Simulation summary

Formula; Case; Method; Remark; Result
gaseous WCl5(NH2); name: amidopentachlorotungsten; ωB97M-V//ωB97X-D3(BJ); -; "energy change on structural relaxation of the cation after vertical ionization -0.99 eV; energy of the relaxed anion relative to the anion at the neutral geometry -0.28 eV"
gaseous MgClI; name: chloroiodomagnesium; ωB97M-V//ωB97X-D3(BJ); -; "energy change on structural relaxation of the cation after vertical ionization -0.24 eV; energy of the relaxed anion relative to the anion at the neutral geometry -0.61 eV"
gaseous Ge(SMe)4; name: tetrakis(methanethiolato)germane; ωB97M-V//ωB97X-D3(BJ); -; energy change on structural relaxation of the cation after vertical ionization -0.61 eV
gaseous SiH(SiH3)2; name: hydridobis(silyl)silicon; ωB97M-V//ωB97X-D3(BJ); -; "energy change on structural relaxation of the cation after vertical ionization -0.61 eV; energy of the relaxed anion relative to the anion at the neutral geometry -0.73 eV"
gaseous GaCl2(dmae); name: dichloro(2-dimethylaminoethoxo)gallium; ωB97M-V//ωB97X-D3(BJ); -; energy change on structural relaxation of the cation after vertical ionization -0.62 eV
gaseous ZrCl3I; name: trichloroiodozirconium; ωB97M-V//ωB97X-D3(BJ); -; "energy change on structural relaxation of the cation after vertical ionization -0.44 eV; energy of the relaxed anion relative to the anion at the neutral geometry -0.50 eV"
gaseous SiF2Br; name: bromodifluorosilyl radical; ωB97M-V//ωB97X-D3(BJ); -; "energy change on structural relaxation of the cation after vertical ionization -1.37 eV; energy of the relaxed anion relative to the anion at the neutral geometry -0.92 eV"
gaseous AlH(NH2); name: amidohydridoaluminium; ωB97M-V//ωB97X-D3(BJ); -; "energy change on structural relaxation of the cation after vertical ionization -0.90 eV; energy of the relaxed anion relative to the anion at the neutral geometry -0.30 eV"
gaseous In(MeCp)Me; name: methyl(methylcyclopentadienyl)indium; ωB97M-V//ωB97X-D3(BJ); -; "energy change on structural relaxation of the cation after vertical ionization -0.92 eV; ΔE for anion relaxation from the neutral geometry to a rearranged structure -0.69 eV"
gaseous SnH2(OMe)2; name: dihydridodimethoxotin; ωB97M-V//ωB97X-D3(BJ); -; energy change on structural relaxation of the cation after vertical ionization -0.77 eV
gaseous MoCl3(NEt2); name: trichloro(diethylamido)molybdenum; ωB97M-V//ωB97X-D3(BJ); -; "energy change on structural relaxation of the cation after vertical ionization -0.43 eV; energy of the relaxed anion relative to the anion at the neutral geometry -0.73 eV"
gaseous PtBr2(CO); name: dibromo(carbonyl)platinum; ωB97M-V//ωB97X-D3(BJ); -; "energy change on structural relaxation of the cation after vertical ionization -0.12 eV; energy of the relaxed anion relative to the anion at the neutral geometry -0.59 eV"
gaseous Ga(OH2); name: aquagallium; ωB97M-V//ωB97X-D3(BJ); -; energy change on structural relaxation of the cation after vertical ionization -0.10 eV
gaseous Al(OiPr)3; name: triisopropoxoaluminium; ωB97M-V//ωB97X-D3(BJ); -; energy change on structural relaxation of the cation after vertical ionization -0.69 eV
gaseous Co(PF3)3; name: tris(trifluorophosphine)cobalt; ωB97M-V//ωB97X-D3(BJ); -; "energy change on structural relaxation of the cation after vertical ionization -1.09 eV; energy of the relaxed anion relative to the anion at the neutral geometry -0.80 eV"
gaseous Sb(NH2)2; name: diamidoantimony; ωB97M-V//ωB97X-D3(BJ); -; "energy change on structural relaxation of the cation after vertical ionization -0.55 eV; energy of the relaxed anion relative to the anion at the neutral geometry -0.58 eV"
gaseous SbI3; name: antimony triiodide; ωB97M-V//ωB97X-D3(BJ); -; "positive-ion energy change on relaxing from the neutral's geometry (ion undergoes rearrangement) -0.26 eV; energy of the relaxed anion relative to the anion at the neutral geometry -1.28 eV"
gaseous ReO(OMe); name: methoxooxorhenium; ωB97M-V//ωB97X-D3(BJ); -; "energy change on structural relaxation of the cation after vertical ionization -0.09 eV; energy of the relaxed anion relative to the anion at the neutral geometry -0.20 eV"
gaseous AlH2F; name: fluorodihydridoaluminium; ωB97M-V//ωB97X-D3(BJ); -; energy change on structural relaxation of the cation after vertical ionization -0.48 eV
gaseous NHF; name: fluorohydridonitrogen; ωB97M-V//ωB97X-D3(BJ); a ground state's spin is unsure; energy change on structural relaxation of the cation after vertical ionization -0.42 eV
gaseous Ge(OEt); name: ethoxogermanium; ωB97M-V//ωB97X-D3(BJ); -; "energy change on structural relaxation of the cation after vertical ionization -0.44 eV; energy of the relaxed anion relative to the anion at the neutral geometry -0.14 eV"
gaseous CoCp2; name: bis(cyclopentadienyl)cobalt; ωB97M-V//ωB97X-D3(BJ); a ground state's spin is unsure; "energy change on structural relaxation of the cation after vertical ionization -0.30 eV; energy of the relaxed anion relative to the anion at the neutral geometry -0.45 eV"
gaseous WF3Cl2; name: dichlorotrifluorotungsten; ωB97M-V//ωB97X-D3(BJ); -; "energy change on structural relaxation of the cation after vertical ionization -0.52 eV; energy of the relaxed anion relative to the anion at the neutral geometry -0.77 eV"
gaseous GeF3Cl; name: chlorotrifluorogermane; ωB97M-V//ωB97X-D3(BJ); -; "energy change on structural relaxation of the cation after vertical ionization -0.72 eV; energy of the relaxed anion relative to the anion at the neutral geometry -1.46 eV"
gaseous AsF5; name: arsenic pentafluoride; ωB97M-V//ωB97X-D3(BJ); -; "energy change of the cation on relaxation from the neutral geometry (cation consists of weakly bound fragments) -1.71 eV; energy of the relaxed anion relative to the anion at the neutral geometry -1.97 eV"
gaseous CFI3; name: fluorotriiodomethane; ωB97M-V//ωB97X-D3(BJ); -; "positive-ion energy change on relaxing from the neutral's geometry (ion undergoes rearrangement) -0.23 eV; energy of the relaxed anion relative to the anion at the neutral geometry -0.68 eV"
gaseous PtMe2; name: dimethylplatinum; ωB97M-V//ωB97X-D3(BJ); -; energy change on structural relaxation of the cation after vertical ionization -0.03 eV
gaseous RuOBr4; name: tetrabromooxoruthenium; ωB97M-V//ωB97X-D3(BJ); -; "positive-ion energy change on relaxing from the neutral's geometry (ion undergoes rearrangement) -0.55 eV; energy of the relaxed anion relative to the anion at the neutral geometry -0.62 eV"
gaseous HfF4(NMe3); name: tetrafluoro(trimethylamine)hafnium; ωB97M-V//ωB97X-D3(BJ); -; energy change of the cation on relaxation from the neutral geometry (cation consists of weakly bound fragments) -1.96 eV
gaseous BiOF; name: fluorooxobismuth; ωB97M-V//ωB97X-D3(BJ); -; "energy change on structural relaxation of the cation after vertical ionization -0.42 eV; energy of the relaxed anion relative to the anion at the neutral geometry -0.16 eV"
gaseous B(OH)2; name: dihydroxoboron; ωB97M-V//ωB97X-D3(BJ); -; "energy change on structural relaxation of the cation after vertical ionization -1.69 eV; energy of the relaxed anion relative to the anion at the neutral geometry -0.24 eV"
gaseous V(OH)2; name: dihydroxovanadium; ωB97M-V//ωB97X-D3(BJ); -; energy change on structural relaxation of the cation after vertical ionization -0.21 eV